| Compound | Symmetry | Case | Theory | Remark | Result |
|---|---|---|---|---|---|
| GaAlN2 | P4/mmm | - | PBEsol | - | mean atomic volume 8.9 A^3/atom |
| AgAuBr2Cl2 | P-1 | (001) biaxial strain, ε = -1.5% | r2SCAN+D3(BJ) | - | cell length a 4.052 Å; unit-cell parameter b 6.595 Å; c lattice constant 12.21 Å; crystallographic density Dx 5.775 g/cc; mean nearest-neighbour distance 2.426 Å; shortest bond length from Au to its first coordination sphere 2.314 Å |
| LaAlSi | P-6m2 | - | r2SCAN | - | E_f -0.74 eV per atom |
| RhSn2 | Fm-3m | (001) biaxial strain, ε∥ = +2%, ε⊥ = 0 | r2SCAN | - | density of states within about 0.2 eV of the Fermi energy 0.384 states/eV per atom; average band velocity magnitude at EF 8.533 10⁵ m/s; strain-induced change in total energy 12.51 meV per atom; ⟨σ∥⟩ (tension positive) 4.476 GPa |
| NiGeO3 | R-3 | - | MACE-MPA-0 (machine-learned potential) | - | bulk modulus K 207 GPa |
| Ga4Al2P3As3 | P-4m2 | - | PBEsol | doubtful | average electronic part of the relative permittivity 10.85; n∞ (orientational average) 3.294 |
| ordered Sn0.1Si0.9 | Imm2 | - | PET-OMAD-S (machine-learned potential) | - | lowest q = 0 optical phonon frequency ν_opt (minus sign if imaginary) 65.99 1/cm; lattice thermal conductivity (κxx + κyy + κzz)/3 at room temperature 26.00 W/(m K); average lattice thermal conductivity of the isotopically pure crystal at room temperature 27.35 W/(m K) |
| HgTl2PbBr4 | C2/m | - | r2SCAN | - | E_f -0.97 eV per atom |